DFT results

Compound & Symmetry & Case & Functional & Result \\
\hline
diamond cubic Si & - & Liᵢ defect, charge +1, Td symmetry, atom: the defect's Li, with 10 Si as neighbours & r²SCAN & largest eigenvalue of the on-site force-constant matrix (all other atoms held fixed) 4.11 eV/Å²; on-site IFC (intermediate axis, other atoms fixed) 4.11 eV/Å²; smallest eigenvalue of the on-site force-constant matrix with all other atoms held fixed 4.06 eV/Å² \\
monoclinic HfO₂ & P2₁/c, #14 & Al_Hf–Hᵢ pair, charge -2, C1 symmetry, atom: the defect's H, with 3 Hf and 6 O as neighbours & r²SCAN & largest eigenvalue of the on-site force-constant matrix (all other atoms held fixed) 7.17 eV/Å²; on-site IFC (intermediate axis, other atoms fixed) 6.17 eV/Å²; smallest eigenvalue of the on-site force-constant matrix with all other atoms held fixed 3.13 eV/Å²; ΔZPE (H − D, harmonic approximation) 64 meV \\
bixbyite In₂O₃ & - & Ga_In–Oᵢ pair, charge +2, C1 symmetry, atom: the defect's O, with 2 O and 1 Ga as neighbours & r²SCAN & largest eigenvalue of the on-site force-constant matrix (all other atoms held fixed) 29.9 eV/Å²; on-site IFC (intermediate axis, other atoms fixed) 15.9 eV/Å²; smallest eigenvalue of the on-site force-constant matrix with all other atoms held fixed 9.18 eV/Å² \\
monoclinic ZrO₂ & P2₁/c, #14 & Sc_Zr–Hᵢ pair, charge 0, C1 symmetry, atom: the defect's H, with 1 O and 1 Sc as neighbours & r²SCAN & largest eigenvalue of the on-site force-constant matrix (all other atoms held fixed) 40.4 eV/Å²; on-site IFC (intermediate axis, other atoms fixed) 3.00 eV/Å²; smallest eigenvalue of the on-site force-constant matrix with all other atoms held fixed 2.31 eV/Å²; ΔZPE (H − D, harmonic approximation) 88 meV \\